{"compound": "ErNi2Sn2", "space_group": "P4/nmm", "method": "DFT-r2SCAN", "crystallographic density Dx [g/cc]": 9.21, "DOS at the Fermi level [per eV per atom]": 0.522}
{"compound": "MgZrIr2Sb2", "space_group": "P-4m2", "method": "DFT-r2SCAN", "crystallographic density Dx [g/cc]": 9.94, "energy relative to competing phases [meV/atom]": 28, "crystal binding energy relative to isolated atoms [eV per atom]": 5.21, "DOS at the Fermi level [per eV per atom]": 0.48}
{"compound": "TiV2C", "space_group": "P4/nmm", "method": "r2SCAN+rVV10", "crystallographic density Dx [g/cc]": 5.60, "crystal binding energy relative to isolated atoms [eV per atom]": 6.11, "DOS at the Fermi level [per eV per atom]": 0.91}
{"compound": "A15 IrNb3", "observed": "density 11.52 g/cm³", "method": "DFT-r2SCAN", "crystallographic density Dx [g/cc]": 11.46, "energy relative to competing phases [meV/atom]": -115, "crystal binding energy relative to isolated atoms [eV per atom]": 7.09, "DOS at the Fermi level [per eV per atom]": 0.54}
{"compound": "BaCaMg2Si2", "space_group": "P4/nmm", "method": "DFT-PBE", "crystallographic density Dx [g/cc]": 3.01, "energy relative to competing phases [meV/atom]": 22, "crystal binding energy relative to isolated atoms [eV per atom]": 3.05, "DOS at the Fermi level [per eV per atom]": 0.10}
{"compound": "Ba2Br6Sr", "space_group": "#71", "method": "r2SCAN+rVV10", "crystallographic density Dx [g/cc]": 4.31, "energy relative to competing phases [meV/atom]": 31, "crystal binding energy relative to isolated atoms [eV per atom]": 4.18}
{"compound": "GaGeLa", "space_group": "#109", "method": "DFT-r2SCAN", "crystallographic density Dx [g/cc]": 6.66, "energy relative to competing phases [meV/atom]": 10, "crystal binding energy relative to isolated atoms [eV per atom]": 4.40, "DOS at the Fermi level [per eV per atom]": 0.30}
{"compound": "marcasite-type CuSe2", "method": "DFT-PBE", "crystallographic density Dx [g/cc]": 6.13, "energy relative to competing phases [meV/atom]": 2, "crystal binding energy relative to isolated atoms [eV per atom]": 3.01, "DOS at the Fermi level [per eV per atom]": 0.51}
{"compound": "Cs4LiO4Si", "space_group": "#2", "method": "DFT-PBE", "crystallographic density Dx [g/cc]": 2.56, "energy relative to competing phases [meV/atom]": -17, "crystal binding energy relative to isolated atoms [eV per atom]": 4.01, "DOS at the Fermi level [per eV per atom]": 0.20}
{"compound": "Pt5Ti3", "space_group": "#72", "method": "DFT-r2SCAN", "crystallographic density Dx [g/cc]": 15.10, "energy relative to competing phases [meV/atom]": -32, "crystal binding energy relative to isolated atoms [eV per atom]": 6.33, "DOS at the Fermi level [per eV per atom]": 0.57}
{"compound": "AlSiSr", "space_group": "#187", "method": "DFT-r2SCAN", "crystallographic density Dx [g/cc]": 3.18, "energy relative to competing phases [meV/atom]": -35, "crystal binding energy relative to isolated atoms [eV per atom]": 3.82, "DOS at the Fermi level [per eV per atom]": 0.38}
{"compound": "famatinite Cu3S4Sb", "observed": "density 4.52 g/cm³ (famatinite)", "method": "r2SCAN+rVV10", "crystallographic density Dx [g/cc]": 4.78, "energy relative to competing phases [meV/atom]": 17, "crystal binding energy relative to isolated atoms [eV per atom]": 3.75}
{"compound": "LuPPt", "space_group": "#187", "method": "DFT-r2SCAN", "crystallographic density Dx [g/cc]": 12.22, "energy relative to competing phases [meV/atom]": -23, "crystal binding energy relative to isolated atoms [eV per atom]": 5.88, "DOS at the Fermi level [per eV per atom]": 0.32}
{"compound": "BrClMn", "space_group": "#59", "method": "r2SCAN+rVV10", "crystallographic density Dx [g/cc]": 3.42, "energy relative to competing phases [meV/atom]": 75, "crystal binding energy relative to isolated atoms [eV per atom]": 3.45}
{"compound": "YbRhIn2", "space_group": "Cmcm", "method": "DFT-r2SCAN", "crystallographic density Dx [g/cc]": 9.67, "energy relative to competing phases [meV/atom]": -31, "crystal binding energy relative to isolated atoms [eV per atom]": 3.74, "DOS at the Fermi level [per eV per atom]": 0.74}
{"compound": "LaRh", "space_group": "Pm-3m", "method": "DFT-PBE", "crystallographic density Dx [g/cc]": 8.64, "energy relative to competing phases [meV/atom]": 93, "crystal binding energy relative to isolated atoms [eV per atom]": 5.60, "DOS at the Fermi level [per eV per atom]": 0.66}
{"compound": "NaNi4Th4", "space_group": "#59", "method": "r2SCAN+rVV10", "crystallographic density Dx [g/cc]": 9.56, "energy relative to competing phases [meV/atom]": 57, "crystal binding energy relative to isolated atoms [eV per atom]": 5.41, "DOS at the Fermi level [per eV per atom]": 0.84}
{"compound": "AgAsBa", "space_group": "#187", "method": "DFT-r2SCAN", "crystallographic density Dx [g/cc]": 6.33, "energy relative to competing phases [meV/atom]": 25, "crystal binding energy relative to isolated atoms [eV per atom]": 3.51, "DOS at the Fermi level [per eV per atom]": 0.00}
{"compound": "InO8Sn2Ta", "space_group": "#12", "method": "DFT-r2SCAN", "crystallographic density Dx [g/cc]": 7.50, "energy relative to competing phases [meV/atom]": 28, "crystal binding energy relative to isolated atoms [eV per atom]": 5.52}
{"compound": "BaLa2O4", "space_group": "Fd-3m", "method": "DFT-r2SCAN", "crystallographic density Dx [g/cc]": 5.51, "energy relative to competing phases [meV/atom]": 22, "crystal binding energy relative to isolated atoms [eV per atom]": 6.45}
{"compound": "zinc-blende SZn", "observed": "density 4.087 g/cm³ (cubic, 298 K), cohesive energy 3.17 eV per atom (β, 298 K)", "method": "DFT-r2SCAN", "crystallographic density Dx [g/cc]": 4.14, "energy relative to competing phases [meV/atom]": -599, "crystal binding energy relative to isolated atoms [eV per atom]": 3.19}
{"compound": "MgSiO3", "space_group": "P-1", "observed": "MgSiO3 (high clinoenstatite (triclinic)): density 3.075 g/cm³ (298 K)", "method": "DFT-r2SCAN", "crystallographic density Dx [g/cc]": 3.07, "crystal binding energy relative to isolated atoms [eV per atom]": 6.01}
{"compound": "FLaO", "space_group": "#70", "observed": "FLaO (CaF2 type, Fm-3m): density 6 g/cm³ (X-ray density from lattice constants, X-ray diffraction)", "method": "DFT-PBEsol", "crystallographic density Dx [g/cc]": 6.16}
{"compound": "AgCuO2", "space_group": "C2/m", "method": "DFT-r2SCAN", "crystallographic density Dx [g/cc]": 7.03, "crystal binding energy relative to isolated atoms [eV per atom]": 3.59, "DOS at the Fermi level [per eV per atom]": 0.153}